Task: estimate the r2SCAN with semicore states result for an O atom (bonded to 1 In, 1 Ga and 1 Zn at 1.83 to 2.12 Å) in low-density a-InGaZnO4 (ρ = 5.53 g/cm³) (defect-free, quenched sample 8) (remark: such values missed their lab check; a learned potential made the glass).
Answer: C_Q(¹⁷O) 5.66 MHz

Task: estimate the LAK on r2SCAN geometries result for an O atom (bonded to 3 In and 1 Zn; to 2 In and 1 Zn without the defect; 3.45 Å from the defect) at interstitial H (charge -1; as a hydroxyl; nearest metals In at 2.6 Å, Zn at 2.6 Å, In at 2.6 Å, In at 2.6 Å and Zn at 2.7 Å) in amorphous indium gallium zinc oxide with an atomic ratio of In:Ga:Zn = 2:1:1 (remark: such values missed their lab check; a learned potential made the glass; it may ionize in a larger cell; metals trap two of the electrons, and in HSE06 such forms are almost never as stable as charge +1).
Answer: C_Q(¹⁷O) 1.37 MHz